Computed values

At the BEEF-vdW level, the V<sub>Zn</sub><sup>0</sup> defect (site 1 of 5) in tetragonal Sr<sub>2</sub>Zn<sub>7</sub>In (P-4m2, #115) (30-atom cell) shows an electronic DOS in a window of about ±0.4 eV centered on the Fermi energy of 0.498 states/eV per atom. According to HSE06, the O<sub>i</sub><sup>0</sup> defect in tetragonal HfZr<sub>2</sub>Zn<sub>3</sub> (P4/mmm, #123) (24-atom cell) has an electronic DOS in a window of about ±0.4 eV centered on the Fermi energy of 0.294 states/eV per atom. According to r²SCAN, the Ta<sub>Nb</sub><sup>0</sup> defect in tetragonal TiTa<sub>2</sub>NbC<sub>4</sub> (P4/mmm, #123) (32-atom cell) has an electronic DOS in a window of about ±0.4 eV centered on the Fermi energy of 0.305 states/eV per atom. According to PBEsol, Ag7Al3 (P1) has an electronic DOS in a window of about ±0.4 eV centered on the Fermi energy of 0.259 states/eV per atom.